Task: estimate the result of a mean-field microkinetic model on rev-vdW-DF2 (worse than guessing on published processes) for thermal ALD of Pt on Pt(111) from Pt(MeCp)(CH3)3, then HI, then H2 (doses: 10 Pa for 2 s then 100 Pa for 10 s then 100 Pa for 10 s, with 5 s purges) (remark: this model missed its lab check; the model has no sink for the precursor's carbon, so any that stays limits growth; by-products leave only because the model's crowding weakens their binding; self-limited growth, with solid C favoured).
Answer: net areal density of Pt atoms added per cycle at 400 °C 1.8 atoms/nm²